Computed values

Q: What does HSE06 give for a vacancy of Ga next to a vacancy of N in wurtzite GaN [P63mc] (charge +1, spin 1/2, about C1 symmetry, nucleus: N with 4 Ga at 1.95 Å, 2.98 Å from the atom with the most spin)?
A: The smallest-magnitude principal value of the ¹⁴N hyperfine tensor is 2.13 MHz, the ¹⁴N principal hyperfine coupling constant (middle by magnitude) is 2.13 MHz, the ¹⁴N hyperfine A-tensor eigenvalue with the largest absolute value is 8.60 MHz and the core-polarization contribution to the ¹⁴N isotropic hyperfine coupling constant is -2.05 MHz.

Task: estimate the r²SCAN on HSE06 geometries result for the V_{Si}-Se_{Si} complex in Si (charge +1, spin 1/2, about Cs symmetry, nucleus: Se with 3 Si at 2.43 to 2.44 Å, part of the defect, 3.9 Å from the atom with the most spin) (remark: rough, as it's sensitive to the k-mesh; the isotropic part lacks core polarization; in a test radical the isotropic part was over 25% off the all-electron value).
Answer: Fermi contact hyperfine parameter a of ⁷⁷Se 24.6 MHz and b(⁷⁷Se) in A∥ = a + 2b 0.62 MHz

Task: estimate the harmonic transition-state theory on r²SCAN+rVV10//rev-vdW-DF2 result for the conversion of adsorbed AlH3 and adsorbed ScI3 into adsorbed AlH3I and adsorbed ScI2 on Al/Sc-terminated Al3Sc(111) (remark: the same calculation in rev-vdW-DF2 missed its lab check on barriers; a pose with a barely broken bond is lower; the barrier may be too low, as DFT didn't follow the whole path).
Answer: log₁₀(k_−1/s⁻¹), reverse step, per site with θ = 1 for each reacting adsorbate, T = 300 °C 10.8

Q: What does r²SCAN+rVV10 give for the reaction MgCl2* + NH3(g) → MgCl2(NH3)* at a top Mg atom (originally bonded to 5 O) on (100)-oriented MgO with a clean surface (surface unit cell of 1.41 nm²) (remark: not checked against measurements; a state may be metastable)?
A: The reaction energy of the ligand uptake step is -0.86 eV.

Q: What does DD-r²SCAN give for the Hg_{Al} defect in alpha-Al2O3 [#167] (most stable geometry for each charge state) (remark: the supercell may bias an open shell's anisotropy; not checked against measurements)?
A: The minimum principal component of the elastic dipole tensor for q = 0 (positive = expansive) is 17.2 eV, the middle principal value of the elastic dipole tensor Pij at q = 0 (positive = expands the crystal) is 20.5 eV and the elastic dipole tensor, max. principal value (q = 0, > 0 for expansion) is 26.7 eV.

Q: What does PW6B95-D3(BJ)//ωB97X-D3(BJ) give for the product complex of the gas-phase oxygen transfer Ir(MeCp) + N2O → IrO(MeCp) + N2 (multiplicity = 3) (remark: not checked against measurements; strong spin-orbit coupling is left out)?
A: The 298 K enthalpy referenced to the isolated reactants is -353.3 kJ mol⁻¹.

Task: estimate the r²SCAN+rVV10 result for a vacuum-separated HfO2 (110) slab containing 8 cation planes and constructed from the non-centrosymmetric orthorhombic structure (space group Pca2_1) (c as the polar axis, 3 surface oxygen exchanged one-for-one for NH on each side per 36 Å² cell) (remark: not checked against measurements).
Answer: mean interplanar spacing of cation planes 1 and 2 over both film surfaces, indexed from each surface inwards 1.550 Å, mean interplanar spacing of cation planes 2 and 3 over both film surfaces, indexed from each surface inwards 2.018 Å, mean interplanar spacing of cation planes 3 and 4 over both film surfaces, indexed from each surface inwards 1.613 Å and mean interplanar spacing of cation planes 4 and 5 over both film surfaces, indexed from each surface inwards 2.018 Å

Q: What does HSE06 give for V_O + 2 H near the a-SiO2/a-InGaZnO4 interface (0.8 Å into the a-InGaZnO4 from interface 1) (remark: one site in one model; one charge is only metastable; the passivant doesn't stay bonded at the defect; includes a wider rearrangement of the stack; an unsure charge correction; its depth differs with its charge; this method missed its lab check)?
A: The (+4/+3) charge transition level above the VBM of amorphous InGaZnO4 is 4.49 eV and the (+4/+2) charge transition level above the VBM of amorphous InGaZnO4 is 2.71 eV.

Q: What does rev-vdW-DF2 give for dissociation of adsorbed C2H5 into CH3CH* and H* on Si-terminated t-MoSi2(112) (tetragonal) (remark: the barrier may be too low, as DFT didn't follow the whole path)?
A: The C-H bond length in the transition state (breaking bond) is 1.74 Å, the imaginary frequency of the transition state (magnitude, rigid slab) is 731 cm⁻¹, the transition-state net Bader charge of the adsorbate is -1.07 e and the ZPE correction to Ea,fwd is -0.16 eV.

Q: What does LAK ΔSCF on r²SCAN geometries give for a Zn atom (neighbours O at 1.90, 1.91 and 1.93 Å; nearest metal Zn at 3.09 Å; 2.34 Å from the defect) at an O vacancy (charge +2; the missing O was bonded to 4 Zn; nearest metals Zn at 1.9 Å, Zn at 2.3 Å, Zn at 2.3 Å, Zn at 2.6 Å and Zn at 3.1 Å) in a-InZnO (In:Zn = 1:5) (remark: not checked against measurements; a learned potential made the glass; without the cell's charged background, about 0.2 eV higher per unit of positive charge)?
A: The zinc 2p core-level binding energy minus its mean value in the film without defects is 0.64 eV.

Task: estimate the r2SCAN result for a Ga atom (neighbours O at 1.82, 1.86, 1.91, 2.06 and 2.15 Å; nearest metal Zn at 2.66 Å) in amorphous phase of In-Ga-Zn-O with 2:1:3 cation stoichiometry (sample 2, generated by quenching, no defect introduced) (remark: not checked against measurements; a learned potential made the glass).
Answer: Ga 1s XPS binding energy shift (initial-state approximation) referenced to the mean of all Ga sites in the defect-free film -0.09 eV

Q: What does r2SCAN give for interstitial O at the asymmetric 104° grain boundary (2 -3 5)/(-1 0 -1) in MnP-type NiSi (site ranked 2 of 156 from the most stable by a learned potential, 0.79 solute atoms per nm²) (remark: not checked against measurements; may depend on the cell's size)?
A: The segregation energy (segregated site minus most favorable site in bulk NiSi) is -2.70 eV.

Q: What does PBEsol give for a (001) superlattice of rutile TiO2 and SnO2 (5 and 1 cation planes in turn, stress-free, space group Cmcm, the ideal rutile cell's axes a ≤ b, single domain at 0 K and fixed strain) (remark: the same calculation in r2SCAN+rVV10 missed its lab check; the rutile cell can't hold a distortion that may lower it; a very soft mode makes the permittivity uncertain normal to the layers; undoped rutile TiO2 comes out much too soft)?
A: The smallest eigenvalue of the static dielectric tensor is 60.4, the intermediate principal component of the diagonalized static dielectric tensor is 231 and the largest eigenvalue of the static dielectric tensor is 415.

Task: estimate the r2SCAN result for γ-ZrH [#131] (r2SCAN-relaxed structure).
Answer: average carrier speed at the Fermi level 4.44 ×10⁵ m/s

Q: What does rev-vdW-DF2 give for PF3 adsorbed on Al/Rh-terminated RhAl(110)?
A: The ΔE_ZPE upon adsorption is 0.05 eV, the total net Bader charge summed over the adsorbate atoms is -0.03 e, the work function change upon adsorption at one adsorbate per 1.01 nm² is 0.13 eV and the highest harmonic wavenumber of the adsorbate is 813 cm⁻¹.

Q: What does r²SCAN on r²SCAN+rVV10 geometries give for the adsorbed product of the step H2O → OH* + H* (H2O dissociates at a bond to H) on pristine Ir(111) (surface coverage 0.98 nm⁻²) (remark: the product may have lower forms)?
A: The electron work function (EWF) with adsorbate is 5.40 eV.